SrVSbO6 (space group Cm, No. 8) by PET-OMAD-S+D3(BJ) (machine-learned potential) (remark: doubtful: the cell and its end members may not have kept one structure) -> E_mix (ref. SrV2O6 and SrSb2O6, both C2/m) 36.06 meV/atom